Simulation summary

Si-O bond breaking by H3PO4(aq) plus H3O⁺(aq) in SiO2 modeled as a Si(OSiH3)2F-OSiH3 cluster (1 M pre-complexed etchant, +3 explicit H2O, associative route) was studied in PBE0-D3(BJ)/SMD//B3LYP-D4 (remark: this method missed its lab check; the change with temperature is unreliable), where its decadic logarithm of the Eyring–Polanyi rate per bond in s⁻¹ at 80 °C with the pre-formed etchant complex at 1 mol dm⁻³ equals 0.6 and its decadic logarithm of the Eyring–Polanyi rate per bond in s⁻¹ at 160 °C with the pre-formed etchant complex at 1 mol dm⁻³ equals 0.8.